Simulation summary

compound	space group	functional	calculated electronic band gap [eV]
Si₁₆Sb₆As₃₂Te₉	No. 147	HSE06 hybrid DFT	0.54